First-principles data

Within PBE0-D3(BJ)//ωB97X-D3(BJ), the gas-phase conversion of SiBr₂I₂ to SiBrI₃ via protonolysis by HI with release of HBr (remark: the same calculation in ωB97M-V missed its lab check on activation energies) is found to have an enthalpy of the singlet transition state relative to the separated reactants at 298 K of 146.8 kJ mol⁻¹.
gas-phase ligand exchange between SnCl₂ and SiH(CH₃)₃ to form SnHCl and SiCl(CH₃)₃ was studied in r2SCAN-D4//ωB97X-D3(BJ) (remark: not checked against measurements), where its enthalpy of the singlet transition state relative to the separated reactants at 298 K equals 51.2 kJ mol⁻¹.
Within ωB97M-V//ωB97X-D3(BJ), gas-phase ligand exchange between SiHI₂CH₃ and Al(CH₃)₃ to form SiI₂(CH₃)₂ and AlH(CH₃)₂ (remark: not checked against measurements) is found to have an enthalpy of the singlet transition state relative to the separated reactants at 298 K of 80.0 kJ mol⁻¹.
Within PW6B95-D3(BJ)//ωB97X-D3(BJ) (ωB97X-V for some structures), the gas-phase conversion of RuO(NH₂)₂F₂ to RuO(NH₂)₃F via protonolysis by NH₃ with release of HF (remark: the same calculation in ωB97M-V missed its lab check on activation energies) is found to have an enthalpy of the singlet transition state relative to the separated reactants at 298 K of 28.1 kJ mol⁻¹.
Within CCSD(T)//ωB97X-D3(BJ), the gas-phase protonolysis WO₂Cl₂ + HN(CH₃)₂ → WO₂(N(CH₃)₂)Cl + HCl (remark: the same calculation in ωB97M-V missed its lab check on activation energies; its basis overbinds saddles with such heavy atoms, so the barrier is probably too low) is found to have an enthalpy of the singlet transition state relative to the separated reactants at 298 K of 30.2 kJ mol⁻¹.
Within r2SCAN-D4//ωB97X-D3(BJ), the gas-phase protolysis SiH3N(CH3)2 + CH3C(O)OH → SiH2(N(CH3)2)(OC(CH3)(O)) + H2 (remark: the same calculation in ωB97M-V missed its lab check on activation energies) is found to have an enthalpy of the singlet transition state relative to the separated reactants at 298 K of 53.4 kJ mol⁻¹.
Within ωB97M-V//ωB97X-D3(BJ), the gas-phase oxidative addition of CH₄ to Co(CO)₃ to form CoH(CH₃)(CO)₃ (remark: this method missed its lab check on activation energies) is found to have an enthalpy of activation at 298 K (doublet pathway, from separated reactants) of 84.5 kJ mol⁻¹.
Within r2SCAN-D4//ωB97X-D3(BJ), gas-phase ligand exchange between GeH₂(CH₂CH₃)₂ and Zn(C₂H₅)₂ to form GeH(CH₂CH₃)₃ and ZnH(C₂H₅) (remark: not checked against measurements) is found to have an enthalpy of the singlet transition state relative to the separated reactants at 298 K of 114.6 kJ mol⁻¹.
Within ωB97M-V//ωB97X-D3(BJ), the gas-phase conversion of WO₂Cl₂ to WO₂(OOH)Cl via protonolysis by H₂O₂ with release of HCl (remark: this method missed its lab check on activation energies) is found to have an enthalpy of the singlet transition state relative to the separated reactants at 298 K of 35.9 kJ mol⁻¹.
Within PBE0-D3(BJ)//ωB97X-D3(BJ), the gas-phase ligand exchange SiBr4 + Al(C2H5)3 → SiBr3CH2CH3 + Al(C2H5)2Br (remark: not checked against measurements) is found to have an enthalpy of the singlet transition state relative to the separated reactants at 298 K of 62.5 kJ mol⁻¹.
Within ωB97M-V//ωB97X-D3(BJ), the gas-phase conversion of W(CH₃)₄(OH)₂ to W(CH₃)₃(OH)₃ via protonolysis by H₂O with release of CH₄ (remark: this method missed its lab check on activation energies) is found to have an enthalpy of the singlet transition state relative to the separated reactants at 298 K of 51.8 kJ mol⁻¹.
Within PW6B95-D3(BJ)//ωB97X-D3(BJ), Al(C₂H₅)₃ + NH₂ → Al(C₂H₄)(C₂H₅)₂ + NH₃ (abstraction, gas phase) (remark: the same calculation in ωB97M-V missed its lab check on activation energies; the saddle lies below the separated products) is found to have an enthalpy of activation at 298 K (doublet pathway, from separated reactants) of -107.3 kJ mol⁻¹.
Within r2SCAN-D4//ωB97X-D3(BJ), the gas-phase ligand exchange Co(acac)2 + SiH2Cl2 → Co(acac)Cl + SiH2ClOC(CH3)(CHC(CH3)(O)) (acac: acetylacetonate) (remark: not checked against measurements; the saddle lies below the separated products) is found to have a transition-state enthalpy relative to the free reactants at 298 K for the quartet pathway of 25.7 kJ mol⁻¹.
Within ωB97M-V//ωB97X-D3(BJ), the gas-phase protolysis Ni(EtCp)2 + HI → Ni(EtCp)I + EtCpH (EtCpH: 1-ethylcyclopentadiene) (remark: this method missed its lab check on activation energies) is found to have a ΔH‡ (298 K, triplet path, vs. separated reactants) of 55.6 kJ mol⁻¹.
Within ωB97M-V//ωB97X-D3(BJ), the gas-phase metathesis SiH₂(CH₂CH₃)(N(CH₃)₂) + Zn(C₂H₅)₂ → SiH(CH₂CH₃)₂(N(CH₃)₂) + ZnH(C₂H₅) (remark: not checked against measurements) is found to have an enthalpy of the singlet transition state relative to the separated reactants at 298 K of 78.5 kJ mol⁻¹.
the gas-phase ligand exchange Si(CH3)4 + GeH4 → SiH(CH3)3 + GeH3CH3 was studied in PW6B95-D3(BJ)//ωB97X-D3(BJ) (remark: not checked against measurements), where its enthalpy of the singlet transition state relative to the separated reactants at 298 K equals 327.7 kJ mol⁻¹.